Compound	Symmetry	Case	experiment	Theory	Remark	Result
orthorhombic CuF8Mg2Sr	Cmmm	-	-	HSE06	-	theoretical bandgap energy 4.6 eV
cubic CoMoNbRu	F-43m	-	-	PET-OMat-S (machine-learned potential)	without LO-TO splitting	top zone-centre optical mode 200 cm⁻¹
trigonal CHfMoN	P3m1	-	-	PBEsol	-	volume per atom 11 A^3/atom
rhombohedral BiKO6Ti2	R3	-	-	MACE-MPA-0 (machine-learned potential)	-	ΔEf -2.6 eV per atom
trigonal PtS2Se2Ti	P-3m1	(11-20) plane strained biaxially by -2.25%, remaining dimensions unchanged	-	LDA	-	theoretical bandgap energy 0.0 eV
monoclinic SbSiTe3	Cm	-	-	r2SCAN+rVV10	-	a 7.009 Å; cell length b 4.043 Å; c lattice constant 10.59 Å; D_calc 6.046 g/cm³; mean distance to the closest neighbouring atom 2.874 Å
hexagonal GeNTi2	P63/mmc	-	-	v2-sregTM	-	N(E) within ~0.2 eV of EF 0.527 states/eV per atom
HfPtVS6	P312	-	-	PET-OMat-S (machine-learned potential)	doubtful: it includes the strain energy of another functional's geometry	ΔEf -0.8 eV per atom
tetragonal BeCd3S4	I-42m	-	-	PBEsol	-	volume per atom 21 A^3/atom
PtAu5	C2/m	-	-	r2SCAN	-	volume per atom 17 A^3/atom
Ru2CuAl6	C2/m	at 2.5 GPa	-	PBEsol	-	volume per atom 14 A^3/atom
tetragonal GeSeTi	P4/nmm	under uniaxial strain of -0.5% in the [100] direction	-	CHGNet 0.3.0 (machine-learned potential)	-	strain energy per atom 0.103 meV per atom; longitudinal stress in uniaxial tension (+) or compression (−) -0.412 GPa
tetragonal CdGa2Hf	P4/mmm	-	-	MACE-MPA-0 (machine-learned potential)	-	bulk modulus B 95 GPa
monoclinic Hf2S2SeTe	Cm	ordered, space group Cm, 30% unlike pairs	-	BEEF-vdW	doubtful: it includes the strain energy of another functional's geometry	ΔEf -1.2 eV per atom
CuAu-type CuGaS2	-	-	CuGaS2 (chalcopyrite, I-42d): hole mass = 0.69 m_e	PBEsol	-	orientationally averaged effective hole mass (harmonic average) 0.264 m_0; Voigt–Reuss–Hill shear modulus 35.75 GPa; E_VRH 94.62 GPa; elastic modulus C11 147.1 GPa; elastic modulus C12 47.02 GPa
cubic Hg3MgTe4	P-43m	-	-	r2SCAN	-	ΔEf -0.4 eV per atom